First-principles data

- AuLiH₂S₂ (space group Pm): HSE06 calculated Eg (direct) 1.778 eV